Simulation summary

## thermal ALD of Mo on Mo(110) using Mo(CH2CHCHCH2)3 and N2O, doses: 10 Pa for 2 s then 100 Pa for 10 s, with 5 s purges
a mean-field microkinetic model on optB88-vdW//rev-vdW-DF2 (worse than guessing on published processes) results
remark: this model missed its lab check; depends on steps whose barriers are unknown; the precursor already loosens a ligand as it lands; the model has no sink for the precursor's carbon, so any that stays limits growth; saturation is unsure, as dense layers rebuild the surface; no growth of Mo, with solid MoO2 favoured; that may be false, as this functional puts deposition too far uphill
net Mo growth per cycle (100 °C): 0.00 atoms/nm²
net Mo growth per cycle (200 °C): 0.00 atoms/nm²
net Mo growth per cycle (300 °C): 0.00 atoms/nm²